Within LDA, Na$_{\mathrm{K}}^{0}$ in TiNaK$_2$OF$_5$ [I4mm] (30-atom cell, chemical potentials of the pure elements) (remark: doubtful: it includes the strain energy of another functional's geometry) is found to have a formation energy E$_f$ of 0.9 eV.
Within r²SCAN+D3(BJ), V$_{\mathrm{Al}}^{0}$ (site 2 of 2) in dhcp Al (36-atom cell, chemical potentials of the pure elements) (remark: doubtful: it includes the strain energy of another functional's geometry) is found to have a formation energy E$_f$ of 1.0 eV.
Within r2SCAN, V$_{\mathrm{La}}^{0}$ in MnLaNP [P4/nmm] (32-atom cell, chemical potentials of the pure elements) is found to have a formation energy E$_f$ of 4.5 eV.
Within r2SCAN, V$_{\mathrm{I}}^{0}$ (site 2 of 2) in Sn$_3$Br$_2$I$_4$ [P$\bar{3}$m1] (36-atom cell, chemical potentials of the pure elements) (remark: doubtful: it includes the strain energy of another functional's geometry) is found to have a formation energy E$_f$ of 2.4 eV.
Within PBEsol, V$_{\mathrm{Rh}}^{0}$ in Rh (27-atom cell, chemical potentials of the pure elements) is found to have a formation energy E$_f$ of 2.4 eV. In experiments on Rh (Fm-3m), the vacancy formation energy is 1.71 eV.
Co$_{\mathrm{Pt}}^{0}$ (next to 2 Co, 2 Ni and 8 Pt) in NiPt$_6$Co$_2$ [Fmmm] (27-atom cell, chemical potentials of the pure elements) was studied in PBEsol, where its formation energy E$_f$ equals 0.2 eV.
V$_{\mathrm{S}}^{0}$ in ordered In$_{1.5}$Ga$_{0.5}$S$_{1.5}$Se$_{1.5}$ [R3] (40-atom cell, chemical potentials of the pure elements) was studied in rMS-RPBEl (remark: doubtful: it includes the strain energy of another functional's geometry), where its formation energy E$_f$ equals 1.5 eV.
Within HSE06, a neutral S interstitial in Tl2PbHfS4 [C2/c] (32-atom cell, from the pure elements) (remark: doubtful: it includes the strain energy of another functional's geometry) is found to have a formation energy E$_f$ of 1.3 eV.
Within r²SCAN+D3(BJ)-ATM, Au$_{\mathrm{Pd}}^{0}$ in In$_4$AuPd [P4/mmm] (24-atom cell, chemical potentials of the pure elements) is found to have a formation energy E$_f$ of 0.6 eV.
V$_{\mathrm{Mo}}^{0}$ (site 1 of 2) in Mo$_2$W$_3$NbC$_3$ [P3m1] (36-atom cell, chemical potentials of the pure elements) was studied in SevenNet-0 (machine-learned potential), where its formation energy E$_f$ equals 2.2 eV.
V$_{\mathrm{Si}}^{0}$ (site 2 of 7) in ordered IrPt$_3$Ge$_{0.5}$Si$_{3.5}$ [Pm] (32-atom cell, chemical potentials of the pure elements) was studied in HSE06 (remark: doubtful: it includes the strain energy of another functional's geometry), where its formation energy E$_f$ equals 2.1 eV.
Within PBEsol, a neutral Au vacancy in Cs4AuCuAs2 [C2/m] (32-atom cell, from the pure elements) is found to have a formation energy E$_f$ of 1.6 eV.
Within PBEsol, V$_{\mathrm{N}}^{0}$ (next to 2 Cr and 4 Ti) in CrTi$_4$CN$_4$ [C2/m] (30-atom cell, chemical potentials of the pure elements) (remark: not the ground state) is found to have a formation energy E$_f$ of 2.0 eV.
Within r2SCAN, V$_{\mathrm{Hf}}^{0}$ in ordered Hf$_{0.5}$Ti$_{0.5}$MoN [Pm] (24-atom cell, chemical potentials of the pure elements) is found to have a formation energy E$_f$ of 2.5 eV.
Within HSE06, V$_{\mathrm{Pd}}^{0}$ (next to 1 Al, 2 In and 9 Pd) in Al$_2$InPd$_8$ [P$\bar{1}$] (33-atom cell, chemical potentials of the pure elements) (remark: doubtful: it includes the strain energy of another functional's geometry) is found to have a formation energy E$_f$ of 1.6 eV.
V$_{\mathrm{Se}}^{0}$ (5-fold site) in KRbSe$_5$ [Cm] (28-atom cell, chemical potentials of the pure elements) was studied in r²SCAN+D3(BJ), where its formation energy E$_f$ equals 0.5 eV.